Simulation summary

[r²SCAN] Zn₄Au₃AgSr₂ [P4̄m2]: optical absorption per unit volume of a small spherical particle in water between 400 and 700 nm = 22 μm²/μm³, optical absorption per unit volume of a small spherical particle in water between 700 and 1350 nm = 3.6 μm²/μm³